compound	space group	functional	result	experimental value
K2Sb4S7	C2/c	r²SCAN+rVV10	hole mass (at 8° from c) 1.2 m_e; hole mass (at 8° from the normal to the bc plane) 2.9 m_e; hole mass (along b) 5.5 m_e	-
InDyBa3S6	R-3c	r²SCAN+rVV10	hole mass (in the ab plane) 1.8 m_e; hole mass (along c) 1.6 m_e	-
K4P21I	Cmcm	r²SCAN+rVV10	hole mass (along c) 1.2 m_e; hole mass (along b) 1.5 m_e; hole mass (along a) 3.8 m_e	-
Pb3Se2At2	C2/m	r²SCAN+rVV10	hole mass (along b) 0.23 m_e; hole mass (at 7° from [10−1]) 0.42 m_e; hole mass (at 20° from the normal to the ab plane) 0.90 m_e	-
K2N2Se	C2/c	r²SCAN+rVV10	hole mass (at 7° from [101]) 2.8 m_e; hole mass (at 7° from [10−1]) 3.0 m_e; hole mass (along b) 3.0 m_e	-
NHS2O4Cl2	P21/c	r²SCAN+rVV10	hole mass (at 4° from a) 3.2 m_e; hole mass (along b) 38 m_e	-
CdH10C8O12	P-1	r²SCAN+rVV10	hole mass (at 25° from [1−10]) 1.1 m_e; hole mass (at 8° from c) 2.0 m_e	-
GaAs	P42/mnm	r²SCAN+rVV10	hole mass (in the ab plane) 0.41 m_e; hole mass (along c) 0.86 m_e	GaAs (F-43m): hole mass 0.5 m_e (298 K); GaAs (zincblende, F-43m): hole mass 0.47 m_e (300 K)
InNaK2Br6	P21/c	r²SCAN+rVV10	hole mass (at 12° from c) 4.0 m_e; hole mass (at 12° from the normal to the bc plane) 16 m_e; hole mass (along b) 17 m_e	-
BaPb2Br6	P-31m	r²SCAN+rVV10	hole mass (in the ab plane) 2.5 m_e; hole mass (along c) 1.2 m_e	-
Mg2Tl3SbS6	C2/m	r²SCAN	hole mass (normal to the ab plane) 0.10 m_e; hole mass (along a) 1.2 m_e; hole mass (along b) 1.7 m_e	-
HfPoSe4	P2/m	r²SCAN+rVV10	hole mass (at 21° from a) 0.33 m_e; hole mass (along b) 1.0 m_e; hole mass (at 20° from [101]) 1.2 m_e	-
NpFeSrO5	C2/c	r²SCAN+U	hole mass (at 18° from [101]) 7.0 m_e; hole mass (along b) 8.6 m_e; hole mass (at 8° from [10−1]) 23 m_e	-
Zn2Br3Cl	Pmm2	r²SCAN+rVV10	hole mass (along a) 0.58 m_e; hole mass (along c) 13 m_e; hole mass (along b) 15 m_e	-
Sm2MgIrO6	P21/c	r²SCAN	hole mass (along b) 2.6 m_e; hole mass (at 19° from a) 7.3 m_e; hole mass (at 19° from the normal to the ab plane) 19 m_e	-
Na2AgC2O6	P21/c	r²SCAN	hole mass (along b) 2.9 m_e; hole mass (at 2° from c) 7.5 m_e	-
SrGeO3	P-1	r²SCAN	hole mass (along c) 2.6 m_e	-
C8H9N3S	P21	r²SCAN+rVV10	hole mass (along a) 2.8 m_e; hole mass (along b) 33 m_e; hole mass (normal to the ab plane) 45 m_e	-
CoCuF4	Cmmm	r²SCAN+U	hole mass (along c) 1.9 m_e; hole mass (along a) 5.2 m_e	-
Li2YScS4	P2/m	r²SCAN	hole mass (normal to the bc plane) 0.49 m_e; hole mass (along c) 1.9 m_e; hole mass (along b) 1.9 m_e	-
UPb2Rb3Se6	C2/m	r²SCAN+rVV10	hole mass (along a) 0.67 m_e; hole mass (along b) 0.77 m_e; hole mass (normal to the ab plane) 32 m_e	-
CaZnTeO5	C2/c	r²SCAN	hole mass (along b) 2.0 m_e; hole mass (at 3° from [101]) 2.5 m_e; hole mass (at 10° from [10−1]) 4.5 m_e	-
B6N6H10	C2/c	r²SCAN+rVV10	hole mass (at 5° from the normal to the bc plane) 2.0 m_e; hole mass (at 5° from c) 8.5 m_e	-
BaTlKF6	P-31c	r²SCAN	hole mass (in the ab plane) 5.8 m_e; hole mass (along c) 3.5 m_e	-